free-standing (100) slab of polar orthorhombic (Pca21) Hf0.5Zr0.5O2 with 6 cation layers, polar axis c, Hf and Zr in alternate planes, with 1 × (3 O replaced by 2 N) on each face per 26 Å² cell | r2SCAN on r2SCAN+rVV10 geometries (remark: not checked against measurements) | specific surface energy (mean of both faces, relative to the crystal and free NH3 and H2O at 0 K) 5.20 J/m2 | ΔE vs. bulk m-phase (P21/c) and free NH3 and H2O at 0 K 1433.9 meV per cation | energy of the uncleaved crystal above the bulk monoclinic phase (space group P21/c) 54.6 meV per cation | formation energy from the clean slab per 2 N substituted for 3 O (NH3 consumed, H2O released, negative if exothermic) 5.726 eV | E_vac at the face with positive polarisation charge referenced to E_vac at the face with negative polarisation charge -0.26 eV
otherwise H-covered Si(110), reaction BH3(g) → BH2* + H* (dissociative adsorption) at two top atoms that surface each other across a trough (bare Si and bare Si), 1.25 nm² cell | r2SCAN+rVV10 | product-state bond length of the newly formed B–Si bond 2.06 Å | product-state bond length of the newly formed H–Si bond 1.61 Å